Computed values

compound; symmetry; system; theory; nearest-neighbor Ir-O distance (charge state +1) [Å]; distance of the Ir atom from the lattice site, charge +1 [Å]; nearest-neighbor Ir-O distance (charge state 0) [Å]; distance of the Ir atom from the lattice site, charge 0 [Å]; nearest-neighbor Ir-O distance (charge state -1) [Å]; distance of the Ir atom from the lattice site, charge -1 [Å]
tetragonal zirconium(IV) oxide; P4₂/nmc, No. 137; substitutional iridium impurity at the zirconium site; HSE06; 1.86; 0.39; 1.95; 0.35; 2.02; 0.43
rhombohedral IGZO; R3m, No. 160; substitutional iridium impurity at the gallium site; DD-RSH-CAM; 1.91; 0.10; 2.00; 0.07; 1.98; 0.56